compound  symmetry  functional  net magnetic moment μ [Bohr magnetons per atom]
cubic protactinium nitride (PaN)  Fm3̄m, #225  r²SCAN  0.00
rock-salt tin selenide  -  r²SCAN  0.00